Calculated properties

Crystal	Method	Remark	Formation energy [eV/atom]
amorphous Al50Si25Ta25 oxide	r²SCAN	a learned potential made the glass	-3.012